{"compound": "hydrogenated a-Si containing 10 atomic percent hydrogen (represented by H12Si108)", "system": "reaction Si-Si + H2S → Si-SH + H-Si of one molecule with one Si-Si bond, one bond chosen as typical (2.29 Å), attacked Si coordinated by 1 H and 3 Si, leaving Si by 4 Si, angles to the bond 103°, 113°, 123°", "method": "r2SCAN on r2SCAN+rVV10 geometries", "remark": "the same calculation in r2SCAN+rVV10 missed its lab check on reaction energies; a learned potential made the glass; other bonds change too; some cells of the glass have a lower form; the attacked bond doesn't fully break", "product-state energy with the free molecule plus empty glass as the zero of energy (negative = more stable) [eV]": 1.66}